Computed values

At the PBEsol level, Sc-doped wurtzite GaN with Sc on 33.3% of cation sites (film orientation (0001), biaxial strain -2%, one Ga₃₂Sc₁₆N₄₈ SQS, switching path: uniform, via layered hexagonal) (remark: the same calculation in r2SCAN+rVV10 missed its lab check; real films switch at far lower fields) shows a homogeneous-switching coercive field from the path's steepest slope, forward of 31.7 MV/cm and an intrinsic coercive field from the maximum slope of the switching path, backward of 31.8 MV/cm.

At the r2SCAN-D4//ωB97X-D3(BJ) level, the gas-phase dissociative ionization e⁻ + TiCpCl → TiCp + Cl⁺ + 2 e⁻ (remark: not checked against measurements; a ground state's spin is unsure) shows a 0 K thermochemical threshold energy of 18.55 eV.

According to DLPNO-CCSD(T)/CBS//B3LYP-D4 plus ωB97M-V/SMD solvation with no outer waters, the aqueous equilibrium [PdCl(H2O)3]⁺ + Cl⁻ ⇌ [PdCl2(H2O)2] + H2O (remark: the same calculation in ωB97M-V/SMD missed its lab check; the method's mean absolute error on like measurements is 9.5 log units) has a log K for binding at 25 °C of 15.4.

At the LAK ΔSCF on r2SCAN geometries level, a Si atom (bonded to 4 O at 1.61 to 1.65 Å; 5.5 Å into the amorphous SiO2 from the electrode's outer plane) in a stack of TaN(001)/a-SiO₂/TaN(001) stack with 4.0 extra O atoms per nm² (remark: atoms' shifts narrowly missed their lab check; one small model of the interface; the shift's zero is unsure by a few tenths of an eV; the frozen core made Si's shifts 12% too large in test molecules) shows a silicon 2p binding energy minus its average over the amorphous SiO₂ region 3 to 5.5 Å away from the metal of 0.26 eV.